Calculated properties

| formula | space group | system | theory | remark | result |
|---|---|---|---|---|---|
| C54 titanium digermanide | - | a < b < c | r2SCAN + Boltzmann transport | this method missed its lab check | ρ$_{ph}$ along the a axis at 295 K 12.7 μΩ cm; electron-phonon resistivity at 295 K along [010] 15.3 μΩ cm; ρ$_{c}$(295 K), phonon-limited 13.4 μΩ cm; direction-averaged phonon-limited resistivity at 295 K 13.7 μΩ cm |
| γ-TiCu | - | - | RPBE + Boltzmann transport with electron-phonon scattering | the same calculation in r2SCAN missed its lab check | ρ$_{ph}$ along the a axis at 295 K 17.2 μΩ cm; ρ$_{c}$(295 K), phonon-limited 23.9 μΩ cm; phonon-limited ρ (295 K, from direction-averaged σ) 19.0 μΩ cm; carrier mean free path of the electrons at 295 K, as the ρλ product over the electron-phonon resistivity 6.08 nm |
| Pt2Al3 | P-3m1 | - | PBEsol + Boltzmann transport | the same calculation in r2SCAN missed its lab check | ρ$_{ph}$ along the a axis at 295 K 5.16 μΩ cm; ρ$_{c}$(295 K), phonon-limited 9.13 μΩ cm; direction-averaged phonon-limited resistivity at 295 K 6.04 μΩ cm |
| CrB-type niobium monoboride | - | with b the longest axis and c the shortest | r2SCAN + Boltzmann transport with electron-phonon scattering | this method missed its lab check | ρ$_{ph}$ along the a axis at 295 K 12.4 μΩ cm; electron-phonon resistivity at 295 K along [010] 8.71 μΩ cm; ρ$_{c}$(295 K), phonon-limited 8.17 μΩ cm; phonon-limited ρ (295 K, from direction-averaged σ) 9.44 μΩ cm; carrier mean free path of the electrons at 295 K, as the ρλ product over the electron-phonon resistivity 15.2 nm |
| Ag2ScAl | Fm-3m | - | PBEsol + Boltzmann transport with electron-phonon scattering | the same calculation in r2SCAN missed its lab check | intrinsic (phonon-limited) resistivity ρ at 295 K 17.8 μΩ cm; carrier mean free path of the electrons at 295 K, as the ρλ product over the electron-phonon resistivity 7.64 nm |
| ScCu2Si2 | I4/mmm | - | r2SCAN + Boltzmann transport with electron-phonon scattering | this method missed its lab check | ρ$_{ph}$ along the a axis at 295 K 9.29 μΩ cm; ρ$_{c}$(295 K), phonon-limited 10.5 μΩ cm; phonon-limited ρ (295 K, from direction-averaged σ) 9.66 μΩ cm; carrier mean free path of the electrons at 295 K, as the ρλ product over the electron-phonon resistivity 19.0 nm |
| cubic YHg | Pm$\bar{3}$m, no. 221 | - | RPBE + Boltzmann transport with electron-phonon scattering | the same calculation in r2SCAN missed its lab check | intrinsic (phonon-limited) resistivity ρ at 295 K 34.4 μΩ cm; carrier mean free path of the electrons at 295 K, as the ρλ product over the electron-phonon resistivity 3.71 nm |
| Heusler Rh$_{2}$CuSn | Fm$\bar{3}$m, no. 225 | - | r2SCAN + spin-orbit coupling + Boltzmann transport | the same calculation in r2SCAN missed its lab check | intrinsic (phonon-limited) resistivity ρ at 295 K 4.84 μΩ cm; intrinsic (phonon-limited) resistivity ρ at 373 K 6.18 μΩ cm; intrinsic (phonon-limited) resistivity ρ at 673 K 11.1 μΩ cm |
| D022 Al3Hf | I4/mmm | - | RPBE + Boltzmann transport with electron-phonon scattering | the same calculation in r2SCAN missed its lab check | ρ$_{ph}$ along the a axis at 295 K 10.3 μΩ cm; ρ$_{c}$(295 K), phonon-limited 11.1 μΩ cm; phonon-limited ρ (295 K, from direction-averaged σ) 10.5 μΩ cm; carrier mean free path of the electrons at 295 K, as the ρλ product over the electron-phonon resistivity 14.7 nm |
| α-zirconium monosilicide | - | b < c < a | r2SCAN + Boltzmann transport with electron-phonon scattering | this method missed its lab check | ρ$_{ph}$ along the a axis at 295 K 19.6 μΩ cm; electron-phonon resistivity at 295 K along [010] 20.1 μΩ cm; ρ$_{c}$(295 K), phonon-limited 18.7 μΩ cm; phonon-limited ρ (295 K, from direction-averaged σ) 19.4 μΩ cm; carrier mean free path of the electrons at 295 K, as the ρλ product over the electron-phonon resistivity 15.9 nm |
| hexagonal Nb$_{2}$CP | P6$_{3}$/mmc, no. 194 | - | r2SCAN + Boltzmann transport with electron-phonon scattering | this method missed its lab check | ρ$_{ph}$ along the a axis at 295 K 19.0 μΩ cm; ρ$_{c}$(295 K), phonon-limited 16.2 μΩ cm; phonon-limited ρ (295 K, from direction-averaged σ) 18.0 μΩ cm; carrier mean free path of the electrons at 295 K, as the ρλ product over the electron-phonon resistivity 6.90 nm |
| YAuPb | F-43m | - | RPBE + Boltzmann transport with electron-phonon scattering | the same calculation in r2SCAN missed its lab check; it has a gap, or nearly one, in some functional, so may be no metal; may not be converged | intrinsic (phonon-limited) resistivity ρ at 295 K 163 μΩ cm; carrier mean free path of the electrons at 295 K, as the ρλ product over the electron-phonon resistivity 20.7 nm |
| cubic Li$_{2}$PtIn | F$\bar{4}$3m, no. 216 | - | RPBE + Boltzmann transport | the same calculation in r2SCAN missed its lab check | intrinsic (phonon-limited) resistivity ρ at 295 K 10.5 μΩ cm; intrinsic (phonon-limited) resistivity ρ at 373 K 13.5 μΩ cm; intrinsic (phonon-limited) resistivity ρ at 673 K 24.9 μΩ cm |
| tetragonal Cu$_{2}$As | P4/nmm, no. 129 | - | r2SCAN + Boltzmann transport | this method missed its lab check | ρ$_{ph}$ along the a axis at 295 K 12.3 μΩ cm; ρ$_{c}$(295 K), phonon-limited 16.7 μΩ cm; direction-averaged phonon-limited resistivity at 295 K 13.5 μΩ cm |
| WNiP2 | P63/mmc | - | r2SCAN + Boltzmann transport with electron-phonon scattering | this method missed its lab check | ρ$_{ph}$ along the a axis at 295 K 23.2 μΩ cm; ρ$_{c}$(295 K), phonon-limited 20.9 μΩ cm; phonon-limited ρ (295 K, from direction-averaged σ) 22.4 μΩ cm; carrier mean free path of the electrons at 295 K, as the ρλ product over the electron-phonon resistivity 9.45 nm |
| CuAl2-type AgIn$_{2}$ | - | - | RPBE + Boltzmann transport | the same calculation in r2SCAN missed its lab check | ρ$_{ph}$ along the a axis at 295 K 15.1 μΩ cm; ρ$_{c}$(295 K), phonon-limited 18.2 μΩ cm; direction-averaged phonon-limited resistivity at 295 K 16.0 μΩ cm |
| B2 LiPd | - | - | r2SCAN + Boltzmann transport with electron-phonon scattering | this method missed its lab check | intrinsic (phonon-limited) resistivity ρ at 295 K 2.66 μΩ cm; carrier mean free path of the electrons at 295 K, as the ρλ product over the electron-phonon resistivity 38.6 nm |
| L12 NbRh$_{3}$ | - | - | PBEsol + Boltzmann transport | the same calculation in r2SCAN missed its lab check | intrinsic (phonon-limited) resistivity ρ at 295 K 8.01 μΩ cm; intrinsic (phonon-limited) resistivity ρ at 373 K 10.4 μΩ cm; intrinsic (phonon-limited) resistivity ρ at 673 K 19.3 μΩ cm |
| hcp calcium | P6$_{3}$/mmc, no. 194 | - | RPBE + Boltzmann transport with electron-phonon scattering | - | ρ$_{ph}$ along the a axis at 295 K 8.49 μΩ cm; ρ$_{c}$(295 K), phonon-limited 6.56 μΩ cm; phonon-limited ρ (295 K, from direction-averaged σ) 7.73 μΩ cm; carrier mean free path of the electrons at 295 K, as the ρλ product over the electron-phonon resistivity 24.0 nm |
| cubic HfIr$_{3}$ | Pm$\bar{3}$m, no. 221 | - | r2SCAN + Boltzmann transport with electron-phonon scattering | this method missed its lab check | intrinsic (phonon-limited) resistivity ρ at 295 K 10.6 μΩ cm; carrier mean free path of the electrons at 295 K, as the ρλ product over the electron-phonon resistivity 7.99 nm |
| LaRh | Cmcm | axes a < c < b | PBEsol + Boltzmann transport with electron-phonon scattering | the same calculation in r2SCAN missed its lab check | ρ$_{ph}$ along the a axis at 295 K 29.6 μΩ cm; electron-phonon resistivity at 295 K along [010] 49.0 μΩ cm; ρ$_{c}$(295 K), phonon-limited 22.4 μΩ cm; phonon-limited ρ (295 K, from direction-averaged σ) 30.3 μΩ cm; carrier mean free path of the electrons at 295 K, as the ρλ product over the electron-phonon resistivity 7.21 nm |
| orthorhombic LiIr$_{3}$ | Imm2, no. 44 | lattice constants a < c < b | RPBE + Boltzmann transport with electron-phonon scattering | the same calculation in r2SCAN missed its lab check | ρ$_{ph}$ along the a axis at 295 K 10.5 μΩ cm; electron-phonon resistivity at 295 K along [010] 26.5 μΩ cm; ρ$_{c}$(295 K), phonon-limited 19.2 μΩ cm; phonon-limited ρ (295 K, from direction-averaged σ) 16.2 μΩ cm; carrier mean free path of the electrons at 295 K, as the ρλ product over the electron-phonon resistivity 4.73 nm |
| B20 cobalt monosilicide | - | - | r2SCAN + Boltzmann transport | this method missed its lab check | intrinsic (phonon-limited) resistivity ρ at 295 K 72.1 μΩ cm; intrinsic (phonon-limited) resistivity ρ at 373 K 78.5 μΩ cm; intrinsic (phonon-limited) resistivity ρ at 673 K 102 μΩ cm |
| rock salt yttrium phosphide | - | - | r2SCAN + Boltzmann transport with electron-phonon scattering | this method missed its lab check | intrinsic (phonon-limited) resistivity ρ at 295 K 37.8 μΩ cm; carrier mean free path of the electrons at 295 K, as the ρλ product over the electron-phonon resistivity 27.2 nm |
| tetragonal CaCu$_{2}$Ge$_{2}$ | I4/mmm, no. 139 | - | r2SCAN + Boltzmann transport | this method missed its lab check | ρ$_{ph}$ along the a axis at 295 K 11.9 μΩ cm; ρ$_{c}$(295 K), phonon-limited 7.17 μΩ cm; direction-averaged phonon-limited resistivity at 295 K 9.75 μΩ cm |
| cubic Li$_{2}$AgIn | F$\bar{4}$3m, no. 216 | - | PBEsol + Boltzmann transport | the same calculation in r2SCAN missed its lab check | intrinsic (phonon-limited) resistivity ρ at 295 K 7.52 μΩ cm; intrinsic (phonon-limited) resistivity ρ at 373 K 9.71 μΩ cm; intrinsic (phonon-limited) resistivity ρ at 673 K 18.0 μΩ cm |
| tetragonal YCu$_{2}$Si$_{2}$ | I4/mmm, no. 139 | - | PBEsol + Boltzmann transport | the same calculation in r2SCAN missed its lab check | ρ$_{ph}$ along the a axis at 295 K 9.42 μΩ cm; ρ$_{c}$(295 K), phonon-limited 8.75 μΩ cm; direction-averaged phonon-limited resistivity at 295 K 9.18 μΩ cm |
| zirconium tin carbide MAX phase | - | - | r2SCAN + Boltzmann transport with electron-phonon scattering | this method missed its lab check | ρ$_{ph}$ along the a axis at 295 K 14.4 μΩ cm; ρ$_{c}$(295 K), phonon-limited 29.7 μΩ cm; phonon-limited ρ (295 K, from direction-averaged σ) 17.4 μΩ cm; carrier mean free path of the electrons at 295 K, as the ρλ product over the electron-phonon resistivity 8.39 nm |
| L12 NbZn$_{3}$ | - | - | PBEsol + Boltzmann transport | the same calculation in r2SCAN missed its lab check | intrinsic (phonon-limited) resistivity ρ at 295 K 10.6 μΩ cm; intrinsic (phonon-limited) resistivity ρ at 373 K 13.7 μΩ cm; intrinsic (phonon-limited) resistivity ρ at 673 K 25.4 μΩ cm |
| W2CoB2 | Immm | - | PBEsol + Boltzmann transport | the same calculation in r2SCAN missed its lab check | ρ$_{ph}$ along the a axis at 295 K 17.2 μΩ cm; electron-phonon resistivity at 295 K along [010] 13.2 μΩ cm; ρ$_{c}$(295 K), phonon-limited 23.2 μΩ cm; direction-averaged phonon-limited resistivity at 295 K 16.9 μΩ cm |
| hexagonal ReBe$_{2}$ | P6$_{3}$/mmc, no. 194 | - | r2SCAN + Boltzmann transport | this method missed its lab check | ρ$_{ph}$ along the a axis at 295 K 17.1 μΩ cm; ρ$_{c}$(295 K), phonon-limited 11.8 μΩ cm; direction-averaged phonon-limited resistivity at 295 K 14.9 μΩ cm |
| cubic ZrRu$_{3}$C | Pm$\bar{3}$m, no. 221 | - | r2SCAN + Boltzmann transport with electron-phonon scattering | this method missed its lab check | intrinsic (phonon-limited) resistivity ρ at 295 K 11.4 μΩ cm; carrier mean free path of the electrons at 295 K, as the ρλ product over the electron-phonon resistivity 14.4 nm |